Simulation summary

Formula	System	Theory	Remark	Result
α-cristobalite SiO2(101) with 4.9 single silanols per nm²	band of the antisymmetric Si-H stretch of SiH2 bonded to I and O (one mode per cell) at the reacting site after the step O-H* + SiH2I2 → O-SiH2I* + HI, 1.6 nm² cell	r2SCAN+rVV10	the product may have lower forms	mean length of the bonds involved in the stretch 1.472 Å; Cartesian force constant of the bonded pair projected onto the bond axis 17.8 eV/Å²
clean Si(001)-(2×1) surface	band of the Si-H stretch of SiH2 bonded to Ge and Si (one mode per cell) at the reacting site after the step Si2H6(g) → Si2H5* + H* (at the two atoms of one dimer (bare Si and bare Ge)), 2.4 nm² cell	rev-vdW-DF2	the product may have lower forms	mean length of the bonds involved in the stretch 1.500 Å